Formula & Symmetry & Case & Functional & Remark & Isotropic HFCC for ¹³C [MHz] & Anisotropic ¹³C HFC A$_{aniso}$ (A∥ = A$_{iso}$ + 2A_aniso) [MHz] & N↑ − N↓ in the atom's Voronoi cell [electrons] \\
\hline
4H-silicon carbide & P6$_{3}$mc, No. 186 & defect pair of Mg at the Si position and C on the Si site, 4H polytype, charge +1, spin 3/2, on the hexagonal site of Si and the quasi-cubic site of Si, about Cs symmetry, nucleus: C with 3 C at 1.42 to 1.55 Å, part of the defect, 2.71 Å from the atom with the most spin & DD-PBE0 on HSE06 geometries & - & 2.37 & -0.79 & -0.014 \\
diamond (carbon) & - & Mg-vacancy complex, charge +1, spin 3/2, about C2h symmetry, nucleus: C with 4 C at 1.53 to 1.54 Å, 2.41 Å from the atom with the most spin, mean of 4 alike & DD-PBE0 on HSE06 geometries & a state with opposed spins is lower; the ground state is unsure & 8.27 & 1.78 & 0.036 \\